## clean W(110), surface W atom (bonded to 10 W, and to 2 C of the adsorbate; 0.1 Å above the adsorbate-free surface's top heavy atom; one of 3 alike) beside intact adsorbed thiophene, coverage 0.88 per nm²
r²SCAN ΔSCF on r²SCAN+rVV10 geometries results
remark: its lab check passed, but had no case like this; at best metastable, as a reacted form is lower
W 4f7/2 XPS peak position on a Fermi-referenced binding-energy scale calibrated with one measured line: 31.23 eV
ΔBE(W 4f7/2) vs. the substrate peak: -0.16 eV
initial-state contribution to the W 4f7/2 core-level shift relative to the substrate peak: -0.02 eV
final-state (screening) contribution to the W 4f7/2 binding energy shift from the substrate line: -0.14 eV